{"compound": "EuVO4 (europium vanadium oxide)", "space_group": "I41/a", "system": "(0 0 1)-oriented surface, 11.3 Å slab", "method": "r2SCAN meta-GGA", "E_vac − E_CBM [eV]": 7.03}
{"compound": "intermetallic Pd7Au6Sn3", "space_group": "P4/mmm", "system": "neutral Sn-on-Au antisite (site 3 of 3), cell size N_atoms = 32", "method": "HSE06 hybrid DFT", "average DOS within approximately ±0.4 eV of the Fermi level [states/eV per atom]": 0.271}
{"compound": "BaBi2O4 (barium bismuth oxide)", "space_group": "C2/m", "system": "atomically thin sheet, 2L", "method": "r2SCAN+D3(BJ)", "nearest-neighbor distance averaged over all atoms [Å]": 2.147, "height difference Δz between the highest and lowest atoms [Å]": 16.87, "average spacing between neighboring layers [Å]": 9.819}
{"compound": "intermetallic Fe2Al", "space_group": "I41/amd", "method": "PBEsol+SOC", "average DOS within approximately ±0.4 eV of the Fermi level [states/eV per atom]": 0.862, "largest atomic spin magnetic moment [Bohr magnetons]": 2.182, "largest magnitude of the atomic orbital moment μ_L [Bohr magnetons]": 0.067}